A C atom (bonded to H, O and 2 C) of intact adsorbed iPrOH on Ru(0001)-p(2×2)-O (θ = 1/4, hcp sites) (θ = 0.99 nm⁻²) was studied in r2SCAN+rVV10, where its internuclear distance of the carbon-hydrogen bond equals 1.09 Å, its internuclear distance of the carbon-oxygen bond equals 1.47 Å, its internuclear distance of the carbon-carbon bond equals 1.51 Å and its height h above the top non-H atom of the adsorbate-free slab equals 2.1 Å.
HNEt2 adsorbed on Si0.5Ge0.5(100)-(2×1), with one H on each dimer atom (molecularly adsorbed at 0.82 per nm²) was studied in r2SCAN+rVV10 (remark: one random arrangement of the alloy), where its adsorption-induced deformation energy of the surface equals 0.01 eV, its adsorbate distortion energy equals 0.01 eV, its interaction energy (E_int) of the distorted fragments, adsorbate and surface equals -0.40 eV and its Ec^nl contribution to E_ads equals -0.28 eV.
Within ωB97M-V//ωB97X-D3(BJ), the gas-phase dissociation SnEt4 → SnEt3 + C2H5 (remark: not checked against measurements) is found to have a bond cleavage energy at 0 K of 2.77 eV.
Within r2SCAN, monoclinic (P21/c) ZrO2 with Ba on 3.12% of the cation sites and compensating vacancies on 1.56% of the O sites (clamped to the polar phase's (001) plane at +2% biaxial strain, in its own lowest orientation, one quasi-random Zr31BaO63 cell) (remark: not checked against measurements) is found to have an average clamped static dielectric constant of 20.5, a clamped out-of-plane static permittivity, with the long and twofold axes both in the film plane of 22.7, a mean electronic dielectric constant of 4.81, a lowest principal low-frequency permittivity at constant strain, electronic plus ionic of 17.4, an intermediate principal component of the static permittivity tensor (clamped) of 21.2 and a largest eigenvalue of the static dielectric tensor at fixed strain of 22.8.
A Mo atom (bonded to 6 C) of intact adsorbed Mo(CO)6 on bare, unpassivated (-111) surface of the monoclinic polymorph of ZrO2 (θ = 0.75 nm⁻²) was studied in r2SCAN on r2SCAN+rVV10 geometries, where its ground-state Bader charge of Mo equals 1.42 e, its q_Bader(Mo) with the core hole (hole charge included) equals 1.11 e and its Bader electron gain ΔN of the adsorbate in response to core ionization (overestimates the transferred charge) equals 0.16.
Within ωB97M-V//ωB97X-D3(BJ), the gas-phase DEA reaction GaH3(AsH3) + e⁻ → GaH2(AsH3) + H⁻ (remark: not checked against measurements) is found to have a 0 K thermochemical limit for the reaction of 2.69 eV.
Co impurity in TiB2 (titanium diboride) (P6/mmm) (rich limits from the elemental reference phases or the onset of spontaneous vacancy formation, neglecting secondary compound phases) was studied in optB86b-vdW on r2SCAN geometries (remark: the same calculation in r2SCAN missed its lab check; may not be converged with the cell's size; this route is in doubt), where its activation energy for Ti-vacancy-mediated diffusion at equilibrium under Ti-rich conditions, referenced to the most stable site equals 12.35 eV and its activation energy for Ti-vacancy-mediated diffusion at equilibrium under B-rich conditions, referenced to the most stable site equals 6.78 eV.
Within r2SCAN+rVV10, the reaction Si-CH3 + HF → Si-F + CH4 of one molecule with one Si-CH3 bond in a-SiC:H with 42 at.% H (modeled as Si40C44H60) (at one 1.86 Å bond picked as typical, with the attacked Si bonded to 4 C, and the leaving C to 3 H and 1 Si at angles of 107°, 113° and 114° to the bond, before the molecule comes) (remark: the glass is a bond-switching model) is found to have a Bader effective charge of the Si being attacked of 2.75 e and a net Bader charge on the departing C of -0.76 e.
An O atom (bonded to 2 Ga and 2 Zn; 2.46 Å from the defect) at interstitial H (charge +1; as a hydroxyl; nearest metals Ga at 2.2 Å, Ga at 2.5 Å, Ga at 2.7 Å, In at 2.8 Å and Ga at 3.3 Å) in In-Ga-Zn oxide (amorphous, 2:2:1 metal atomic ratio) was studied in LAK on r2SCAN geometries (remark: such values missed their lab check; a learned potential made the glass), where its C_Q(¹⁷O) equals -2.68 MHz.
the elementary step Al(CH3CH(CH2)CH3)3I* + TaI4* → Al(CH3CH(CH2)CH3)2I* + Ta(CH3CH(CH2)CH3)I4* on the Al termination of Al3Ta(110) was studied in harmonic transition-state theory on r2SCAN+rVV10//rev-vdW-DF2 (remark: the same calculation in rev-vdW-DF2 missed its lab check on barriers; a lower path, on which other bonds change too, may exist; further bonds break past the saddle), where its log10 of the forward rate constant in s⁻¹ at 200 °C, per site at unit coverages equals -14.3, its log10 of the forward rate constant in s⁻¹ at 300 °C, per site at unit coverages equals -9.6, its log10 of the forward rate constant in s⁻¹ at 400 °C, per site at unit coverages equals -6.4 and its log10 kb (s⁻¹ per site, unit coverages) at 300 °C equals -3.4.
Within rev-vdW-DF2, the reaction O2* → 2 O* on Mo/Si-terminated tetragonal MoSi2(110) (remark: not checked against measurements) is found to have a reaction energy for separately adsorbed reactants and products of -4.07 eV.
Within r2SCAN, an O atom (bonded to 1 In, 2 Ga and 1 Zn at 1.84 to 2.29 Å) in amorphous InGaZnO4 (cooled at 270 K/ps) (defect-free, quenched sample 1) (remark: such values missed their lab check; a learned potential made the glass) is found to have a C_Q(¹⁷O) of -1.93 MHz and an electric-field-gradient (EFG) asymmetry η of 0.24.
Within ωB97M-V//ωB97X-D3(BJ), gaseous Ru(CO)(N2) (name: carbonyl(dinitrogen)ruthenium) is found to have a Ru 4d character of the vertically ionized orbital of 100 % and a hole-orbital RMS radius (vertical ionisation) of 1.1 Å.
A surface W atom (bonded to 10 W, and to Si of the adsorbate; level with the adsorbate-free surface's top heavy atom) beside reacted Si2Cl6 (split into ClSi (on W), Cl2Si (on W) and 3 × Cl (on W)) on uncovered (110) face of tungsten (θ = 0.88 nm⁻²) was studied in r2SCAN ΔSCF on r2SCAN+rVV10 geometries (remark: its lab check passed, but had no case like this; other products may be lower), where its W 4f7/2 BE (vs. EF, one-point calibration to experiment) equals 31.08 eV, its W 4f7/2 chemical shift referenced to the substrate's own W 4f7/2 line equals -0.32 eV, its initial-state component of the W 4f7/2 binding energy shift with respect to the substrate line equals -0.24 eV and its screening component of the substrate-referenced tungsten 4f7/2 binding-energy shift equals -0.08 eV.
Within ωB97X-D3(BJ), gaseous RuH2(PF3)3⁺ (doublet, rearranged, cation of: dihydridotris(trifluorophosphine)ruthenium) is found to have a ZPE of 1.364 eV.
the TiSi(210) surface reaction SiH3Cl* → SiH3* + Cl* (Si-terminated slab, cell edges b < c < a) was studied in RPBE//rev-vdW-DF2, where its forward activation barrier from the adsorbed reactant equals 0.07 eV and its ETS − E(gas-phase reactant) equals -0.45 eV.
Within scalar-relativistic MP2, the isolated neutral C–Cr diatomic system (state: lowest found, energy reference: free atoms) (remark: not checked against measurements) is found to have a potential energy of interaction with the atoms 0.8 Å apart of 54.37 eV, a potential energy of interaction with the atoms 0.9 Å apart of 28.40 eV, a potential energy of interaction with the atoms 1 Å apart of 14.03 eV, a potential energy of interaction with the atoms 1.1 Å apart of 5.919 eV, a potential energy of interaction with the atoms 1.2 Å apart of 1.237 eV and a potential energy of interaction with the atoms 1.3 Å apart of -1.255 eV.
a vacant O site with 2 hydrogen atoms introduced, located close to where amorphous Al2O3 meets the (001) face of bixbyite In2O3 (site in bixbyite In2O3, depth 0.0 Å, origin at interface 1) was studied in HSE06 (remark: one site in one model; not checked against measurements), where its binding energy (positive if bound) relative to 2 separate atoms of interstitial H 7.3 Å into the bixbyite In2O3 (Fermi level at the CBM of bixbyite In2O3) equals 0.35 eV.
Y3PbC (Pm-3m) (r2SCAN structure) was studied in r2SCAN with spin–orbit coupling + Boltzmann transport with a constant relaxation time (remark: the same calculation in r2SCAN missed its lab check on Hall coefficients for a constant mean free path), where its weak-field ordinary Hall coefficient at 295 K equals -7.14 ×10⁻¹⁰ m³/C.
Within HSE06 on r2SCAN geometries, an O atom (bonded to 3 In and 1 Zn; 3.77 Å from the defect) at interstitial H (charge -1; as a hydroxyl; nearest metals In at 2.6 Å, Zn at 2.6 Å, In at 2.6 Å, Zn at 2.7 Å and In at 2.9 Å) in amorphous ternary oxide containing indium and zinc in a mole ratio of 1 to 1 (remark: such values missed their lab check; a learned potential made the glass; it may ionize in a larger cell; metals trap two of the electrons, and in HSE06 such forms are almost never as stable as charge +1) is found to have a C_Q(¹⁷O) of -2.11 MHz.
The H_{i}-Mg_{Al} associate in theta-aluminum oxide (energetically preferred configuration in each charge state) was studied in DD-r2SCAN (remark: the supercell may bias an open shell's anisotropy; not checked against measurements), where its lowest principal value of the force dipole tensor at defect charge q = +1, Fermi level at the top of the valence band (positive when it dilates the crystal) equals 3.7 eV, its second-largest principal value of the elastic dipole tensor Pij at q = +1 with the Fermi level at the valence band edge (positive sign for expansion) equals 12.3 eV and its elastic dipole tensor, max. principal value (q = +1, EF at VBM, > 0 for expansion) equals 16.1 eV.
Within PBEsol + Kubo-Greenwood, random substitution of aluminum by nickel in Ni2Al3 (P-3m1) (Al-site fraction 20%, overall site fraction 12.0/100, no phonons, direction-averaged) (remark: not checked against measurements) is found to have a residual electrical resistivity of 65.0 μΩ·cm and a specific residual resistivity of the defects ρ0/c of 5.4 μΩ cm per % of sites.
Within LAK ΔSCF on r2SCAN geometries, an O atom (bonded to 1 Al at 1.81 Å and 2 Ti at 1.88 to 1.97 Å; 3.0 Å from the defect's centre; 1.8 Å into the amorphous Al2O3 from the electrode's outer plane) at interstitial O (2.1 Å into the amorphous Al2O3 from the electrode's outer plane) in a stack of amorphous Al2O3 layer between (001)-oriented TiN electrodes with an additional 5.2 oxygen atoms per square nanometre (remark: atoms' shifts narrowly missed their lab check; one small model of the interface; the stack has a lower, rebuilt form; includes a wider rearrangement of the stack; atoms move off their sites; the shift's zero is unsure by a few tenths of an eV) is found to have an O 1s binding energy shift with respect to the average in defect-free amorphous Al2O3 at 3–5.5 Å from the metal of -0.54 eV.
Within transition-state theory on rev-vdW-DF2//r2SCAN+rVV10, bis(ethylcyclopentadienyl)ruthenium adsorbed on a full inhibitor layer of benzenethiol (bound by PhSH → C6H5S* + ½ H2; 2.8 per nm²) on TiN (100), bare (A = 1.78 nm² per cell) (remark: not checked against measurements; with estimated vibrations) is found to have a kB T² d ln k_des/dT for molecular desorption at 250 °C of 0.61 eV, a log10 of the rate constant for non-dissociative desorption in s⁻¹ at 150 °C of 10.9 and a log10 of the rate constant for non-dissociative desorption in s⁻¹ at 250 °C of 12.4.